First-principles data

optB88-vdW//rev-vdW-DF2 gives RhF6(a) → RhF5(a) + F(a) on the Rh(111) surface with a preadsorbed zinc density of 15.9 atoms/nm² (1.01 nm² cell) (remark: the same calculation in rev-vdW-DF2 missed its lab check on clean surfaces' barriers; it may split as it lands; further bonds break past the saddle) an Ea from the adsorbed reactant of 0.23 eV.

r2SCAN meta-GGA gives a freestanding 1.24 nm (010) film of TiSi2 (titanium disilicide) [No. 70] (with a the shortest axis and c the longest, 18 atomic layers, both faces Si-terminated and cut 0.72 Å above the next Ti layer, with 4.9 F atoms/nm² adsorbed in an ordered layer on the top face, 300 K, current along [10-1]) (remark: not checked against measurements) a ballistic conductance per unit width of 5.68 G₀/nm, a G_ballistic/A of 0.356 ×10¹⁵ S/m², a (G_bal/A)/(G_bal/A)_bulk of 0.611, a relative conductivity σ/σ_bulk (constant-τ approximation, same τ for both) of 0.380 and a ballistic conductance normalised by that of the bare film for the same transport direction of 0.772.